Crystal  Space group  Case  Theory  Result
HfZrGe$_{2}$O$_{8}$  I$\bar{4}$  -  DFT-PBEsol  unit-cell parameter a 4.856 Å; c lattice constant 10.49 Å
ordered Ga$_{0.5}$Al$_{0.5}$N  Cm  (010) surface plane, 7.9-Å-thick slab  MACE-MPA-0+D3(BJ) (machine-learned potential)  surface energy 2.26 J/m²